DFT results

| crystal | system | method | remark | result |
|---|---|---|---|---|
| atomic H adsorbed on Ir(211) precovered with 14.6 F per nm² | 1.09 nm² cell | rev-vdW-DF2 | the layer has a lower arrangement that the search missed | shortest H–Ir bond length between adsorbate and surface 1.73 angstrom |
| adsorbed SiH$_4$ on clean IrO$_2$(110) | non-dissociative adsorption, θ = 0.83 nm⁻² | rev-vdW-DF2 | the thin slab distorts; at best metastable, as a reacted form is lower in r2SCAN+rVV10 | shortest bond from adsorbate H to surface Ir 1.64 angstrom |